Crystal & Symmetry & System & Method & Remark & Result \\
\hline
gaseous Al(iBu) & - & name: isobutylaluminium & G0W0@ωB97X-D3(BJ)//ωB97X-D3(BJ) & not checked against measurements & binding energy of occupied level 2 (counted from the highest, with levels of like energy grouped) 11.4 eV; binding energy of occupied level 3 (counted from the highest, with levels of like energy grouped) 11.8 eV; binding energy of occupied level 4 (counted from the highest, with levels of like energy grouped) 11.9 eV; binding energy of occupied level 5 (counted from the highest, with levels of like energy grouped) 12.6 eV; binding energy of occupied level 6 (counted from the highest, with levels of like energy grouped) 13.0 eV; binding energy of occupied level 7 (counted from the highest, with levels of like energy grouped) 13.9 eV \\
(0001) face of ruthenium with 25% of its hcp hollows filled by oxygen in a 2×2 superstructure & - & Cl atom (bonded to W, and to 2 Ru of the surface) of intact adsorbed WCl5, coverage 0.99 × 10¹⁴ cm⁻² & PBEsol ΔSCF on r²SCAN+rVV10 geometries & not checked against measurements & core-level Cl 2p3/2 binding-energy shift (relative to Cl bonded to H in gaseous HCl, after adding the adsorbate-free surface's work function) -2.98 eV \\
hexagonal GeO2 & - & titanium interstitial, in the most stable geometry along its diffusion pathway & r²SCAN & not checked against measurements & lowest principal value of the elastic dipole (positive if it expands the crystal) (charge +2, Fermi level at the valence band top) 1.4 eV; middle principal value of the elastic dipole (positive if it expands the crystal) (charge +2, Fermi level at the valence band top) 5.0 eV; highest principal value of the elastic dipole (positive if it expands the crystal) (charge +2, Fermi level at the valence band top) 9.0 eV \\
SiH2CH3 adsorbed on Ni-terminated δ-Ni2Si(100) (axes b < a < c) precovered with 22.9 Ni per nm² & - & surface cell area 1.05 nm² & r²SCAN+rVV10//rev-vdW-DF2 & the same calculation in rev-vdW-DF2 missed its lab check on clean surfaces; may include the slab's own magnetism & formation energy (against CH4(g), SiH4(g) and H2(g)) -2.23 eV; change in adsorption energy from the clean surface (positive if weaker) -0.18 eV \\
Ir(111) (clean surface) & - & surface Ir atom (bonded to H and 9 Ir; level with the adsorbate-free surface's top heavy atom; one of 2 alike) beside the adsorbed product of the step AlHMe2 → AlMe2* + H*, coverage 0.98 × 10¹⁴ cm⁻² & PBEsol ΔSCF on r²SCAN+rVV10 geometries & its lab check passed, but had no case like this; the product may have lower forms & core-level Ir 4f7/2 binding energy (from the Fermi level, calibrated to one measured line) 60.36 eV; core-level Ir 4f7/2 binding-energy shift (relative to the substrate's own line) -0.45 eV \\
H_ad on the Al-terminated RuAl(100) slab already bearing 1.9 PF3 adsorbates per nm² & - & surface cell area 1.07 nm² & r²SCAN+rVV10//rev-vdW-DF2 & the same calculation in rev-vdW-DF2 missed its lab check on clean surfaces & formation energy (against H2(g)) -0.46 eV; change in adsorption energy from the clean surface (positive if weaker) -0.36 eV \\
the reaction Rh(CH2CHCH2)(CO)2* → Rh(CO)2* + CH2CHCH2* on Al/Rh-terminated RhAl(110) precovered with 15.8 Rh per nm² & - & 1.01 nm² cell & r²SCAN+rVV10//rev-vdW-DF2 & the same calculation in rev-vdW-DF2 missed its lab check on clean surfaces' barriers; the saddle is mainly another motion than the bond's breaking & energy of the transition state relative to the gas-phase reactant -2.87 eV \\
C-type Sc2O3 & - & complex formed by an aluminum dopant on a scandium site and a fluorine dopant on an oxygen site, charge state -1, at the Sc site with 6 O neighbors at 2.12 Å & r²SCAN & such values missed their lab check, which had only other elements & initial-state Sc 2p binding-energy shift from the perfect crystal (one atom 5.2 Å from the defect's centre) -0.80 eV; initial-state Sc 2p binding-energy shift from the perfect crystal (one atom 6.2 Å from the defect's centre) -0.39 eV \\
interstitial Cl near the interface of amorphous SiO2 on amorphous InGaZnO4 & - & 0.1 Å into the amorphous InGaZnO4 from interface 2, bonded to 1 O at charge +1, bonded to 1 In + 1 Si at charge -1 & HSE & one site in one model; a metastable level; the glass itself may hold the carrier; this method missed its lab check; includes rebonding & mass-weighted displacement ΔQ between the charge states (+1/0) 15.1 amu^½ Å \\
ordered Hf0.5Zr0.5O2 & Pc, No. 7 & gold dopant on a hafnium site, net spin moment: 0 μB for charge +1, 1 μB for charge 0 & DD-r²SCAN & such values missed their lab check & vertical emission energy if radiative (electron capture at charge +1) 3.01 eV; vertical photoionization energy (electron release from charge 0) 6.18 eV \\
hydroxylated (001) surface of monoclinic HfO2 with 7.6 bridging OH groups per nm² & - & C atom (bonded to 3 H and C) of intact adsorbed EtOH, coverage 0.95 × 10¹⁴ cm⁻² & r²SCAN on r²SCAN+rVV10 geometries & - & Bader charge of C (ground state) 0.04 e; Bader charge of C (with the core hole, counting its charge) -1.12 e; adsorbate's gain of Bader electrons with the core hole (which overstates the charge transfer) 0.08 \\
the reaction AlH3* + CuCl* → AlH3Cl* + Cu* on Al/Cu-terminated θ-CuAl2(101) & - & - & optB88-vdW//rev-vdW-DF2 & the same calculation in rev-vdW-DF2 missed its lab check & activation barrier from the separately adsorbed reactants 0.21 eV \\
the gas-phase dissociative electron attachment e⁻ + GaMe2(hmds) → GaMe(hmds) + CH3⁻ & - & hmds: bis(trimethylsilyl)amido & B2GP-PLYP-D3(BJ)//ωB97X-D3(BJ) & not checked against measurements & thermochemical threshold energy at 0 K 3.23 eV \\
hydroxylated wurtzite ZnO(0001) (5.6 bridging OH/nm²) & - & surface O atom (bonded to Zn, and to B of the adsorbate; accepting an H bond from O; 0.5 Å above the adsorbate-free surface's top heavy atom) beside intact adsorbed BCl3, coverage 0.92 × 10¹⁴ cm⁻² & r²SCAN ΔSCF on r²SCAN+rVV10 geometries & its lab check passed, but had no case like this; the slab has an unscreened polarization field; at best metastable, as a reacted form is lower; a bond of the surface opens & final-state (screening) part of the O 1s shift (relative to the substrate's own line) 0.98 eV \\
V_N defect in the interface region of HfO2 on GaN(0001) & - & 4.1 Å into GaN from interface 1, Ga-polarity (0001) face of GaN touching HfO2, 4 bonds to Ga & HSE & one site in one model; a metastable level; this method missed its lab check & vertical level above valence band of GaN (charge +1 to 0) 3.78 eV; relaxation energy after the vertical transition (charge +1 to 0) 0.75 eV; vertical level above valence band of GaN (charge 0 to +1) 2.18 eV; relaxation energy after the vertical transition (charge 0 to +1) 0.86 eV; mass-weighted displacement ΔQ between the charge states (+1/0) 3.8 amu^½ Å \\
amorphous Zr2Al2O7 with one added Ir atom & - & in the 0 charge state, mean over the most stable site of each cell & r²SCAN+rVV10 on r²SCAN geometries & not checked against measurements; a learned potential made the glass & solution energy (against bulk Ir) 4.06 eV; solution energy (against a free Ir atom) -3.51 eV \\
C & Fd-3m & Pd on C's site, charge 0, spin 1, about C3v symmetry, nucleus: Pd with 7 C at 1.85 to 2.50 Å, part of the defect and with the most spin & PBEsol on HSE06 geometries & transition-metal guests' couplings missed their lab check; the orbital term is left out, and may be large & axial ¹⁰⁵Pd hyperfine coupling b (A∥ = a + 2b) 26.7 MHz \\
SiH2Cl2* → SiHCl2* + H* on Si-terminated C54-TiSi2(111) with preadsorbed CH3CH(CH3)O at 4.4 nm⁻² & - & surface cell area 1.36 nm² & harmonic transition-state theory on optB88-vdW//rev-vdW-DF2 & the same calculation in rev-vdW-DF2 missed its lab check on clean surfaces' barriers; the surface itself rearranges; the layer rearranges into a lower form than its reference; an adsorbed state may be short-lived; the layer has a lower arrangement that the search missed; counts from the reactant's rearranged layer; the top may be too high, as its layer is in a higher form than the reactant's; the search may have missed a lower arrangement of the layer; getting through the layer probably has a higher barrier & log10 of the forward rate constant in s⁻¹ (200 °C) -1.3; log10 of the forward rate constant in s⁻¹ (300 °C) 0.8; log10 of the forward rate constant in s⁻¹ (400 °C) 2.3 \\
gaseous sulfur dioxide (SO2) & - & O atom (bonded to S; one of 2 alike), one molecule in free space & CCSD(T) with a fixed core hole on r²SCAN+rVV10 geometries & - & core-level O 1s binding-energy shift (relative to O bonded to 2 H in gaseous H2O) -0.09 eV \\
H-occupied O vacancy in amorphous In-Si oxide with In:Si = 14:1 & - & averaged over sites & HSE06 + transition-state theory with r²SCAN prefactors & a learned potential made the glass; not checked against measurements; in r2SCAN it would probably ionise first at some sites & log10 of the lowest-barrier hop's rate per second (charge +1, from H on metal to a hydroxyl, at 100 °C) 0.0; log10 of the lowest-barrier hop's rate per second (charge +1, from H on metal to a hydroxyl, at 250 °C) 3.8; log10 of the lowest-barrier hop's rate per second (charge +1, from H on metal to a hydroxyl, at 400 °C) 5.9 \\
MgZnSe2 & P-4m2 & Cr on Zn's site, an ordered alloy, with the pure elements as reservoirs & rev-vdW-DF2 with HSE06 band edges & not checked against measurements & formation energy with Fermi level in mid gap 1.69 eV; most stable charge with Fermi level in mid gap 0.00 e \\
amorphous In-Ga-Zn-O (In:Ga:Zn = 3:1:1) & - & Ga atom (bonded to 6 O at 1.90 to 2.17 Å), sample 5, generated by quenching, no defect introduced & r²SCAN with semicore states & such values missed their lab check; a learned potential made the glass & quadrupole coupling C_Q of ⁷¹Ga 8.1 MHz \\
dried amorphous SiO2, with strained, exposed Si and 1.4 free OH per nm² & - & N atom (bonded to 2 C and Si, and to Si of the surface) of intact adsorbed SiH2(NEt2)2, coverage 0.69 per nm² & HSE06 ΔSCF on r²SCAN+rVV10 geometries & not checked against measurements; one small patch, and a learned potential made the glass; the surface is metastable, as it has a lower form; at best metastable, as a reacted form is lower & core-level N 1s binding-energy shift (relative to N bonded to 2 C and Si in gaseous SiH2(NEt2)2) 2.39 eV \\
wurtzite GaN & P63mc, No. 186 & complex formed by an aluminum dopant on a gallium site and a fluorine interstitial, charge 0, spin 1/2, about Cs symmetry, nucleus: Ga with 4 N at 1.88 to 1.95 Å, 1.88 Å from the atom with the most spin & PBEsol on HSE06 geometries & this charge is never the stable one & quadrupole coupling eQVzz/h of ⁶⁹Ga 18.3 MHz; net spin on the atom (in its Voronoi cell) -0.001 electrons \\
4H-SiC & - & tantalum interstitial, 4H polytype, charge +2, spin 1/2, about Cs symmetry, nucleus: Si with 3 C at 1.76 to 1.92 Å and 1 Ta at 2.26 Å, 2.26 Å from the atom with the most spin & PBEsol on HSE06 geometries & - & net spin on the atom (in its Voronoi cell) -0.005 electrons \\
gas-phase reaction WF6 + Si(NH2)(OSiH3)3 → W(NH2)F5 + SiF(OSiH3)3 & - & second reactant: a molecular model of an amino group on oxide; surface modeled: silicon oxynitride & PBE0-D3(BJ) on a saddle from the learned potential OrbMol-v2 & not checked against measurements; DFT didn't confirm this saddle & transition-state electronic energy relative to the separated reactants (singlet path, step 2 of 2) 27.1 kJ/mol \\
Si dangling bond (Si_3≡Si•) with added H near the HfSiO4/Si(001) interface & - & at a depth of 0.7 Å in Si, measured from interface 1 between its upper (001) face and HfSiO4 & HISS & one site in one model; shallow levels aren't counted; a lower structure may be missing & stable charge across the gap of Si 0.00 e \\
gaseous AsH(OiPr)2 & - & name: diisopropoxyarsine & binary-encounter-Bethe (BEB) theory on G0W0 levels//ωB97X-D3(BJ) & not checked against measurements & total electron-impact ionization cross section at 70 eV 25.0 Å²; total electron-impact ionization cross section at 100 eV 24.5 Å²; total electron-impact ionization cross section at 200 eV 19.5 Å²; total electron-impact ionization cross section at 500 eV 11.5 Å²; total electron-impact ionization cross section at 1000 eV 6.96 Å² \\
polar orthorhombic (Pca21) HfO2 with Ce on 12.5% of the cation sites & - & 0% biaxially strained (001) film, disorder represented by a single Hf28Ce4O64 SQS, concerted polarization flip, polar and spacer layers exchanging roles & r²SCAN & not checked against measurements & switching barrier 62.9 meV per formula unit; energy of the reversed state relative to the start, with the dopants left in place 6.3 meV per formula unit; spontaneous polarization (half the charge switched along c) 46.6 μC/cm² \\
solution-phase hydrolysis, assisted by acetic acid, of the Si-N bond of SiF3-N(SiH3)2 as a cluster model of silicon nitride & - & with 3 extra explicit water molecules and 1 M etchant, via an associative route & ωB97M-V/C-PCM//B3LYP-D4 & this method missed its lab check; ωB97M-V's Si-N barriers are far below those from measured etch rates & Gibbs energy barrier at 25 °C (largest rise from the reactants or any minimum reached first) 43.5 kJ/mol; log10 of the Eyring rate per bond in s⁻¹ (25 °C, 1 mol/L of etchant) 5.2 \\
amorphous phase of La2Hf2O7 & - & reaction Hf-O + NH3 → Hf-NH2 + H-O of one molecule with one Hf-O bond, local environment of one typical 2.02 Å bond: 6 O around the attacked Hf, 2 Hf and 1 La around the leaving O, whose remaining bonds make 104° and 138° with that bond & PBE0-D3(BJ) on r²SCAN+rVV10 geometries & a learned potential made the glass; the attacked bond doesn't fully break & calculated gap of the cell at Γ (at the transition state) 5.71 eV; calculated gap of the cell at Γ (in the product) 5.60 eV \\
unmodified rhodium (111) & - & ordered monolayer of the thiol C11H24OS (R-SH → RS* + ½ H2, R = 11-hydroxyundecyl), 2-molecule cell, 4.6 molecules/nm² & optB88-vdW on rev-vdW-DF2 geometries & not checked against measurements; noisy by about 0.05 eV & work function of the uncoated surface 5.47 eV \\